Q: What does DFT-r2SCAN give for an O atom (bonded to 2 Ga and 2 Zn; 3.67 Å from the defect) at interstitial H (charge -1; as a hydroxyl; nearest metals Ga at 2.4 Å, Ga at 2.6 Å, Zn at 2.6 Å, Ga at 2.7 Å and Zn at 2.9 Å) in amorphous Ga-Zn-O with Ga:Zn = 5:1 (remark: such values missed their lab check; a learned potential made the glass; metals trap two of the electrons; includes a lasting rearrangement of the glass)?
A: The quadrupole coupling C_Q of ¹⁷O is -3.11 MHz and the field-gradient asymmetry η is 0.16.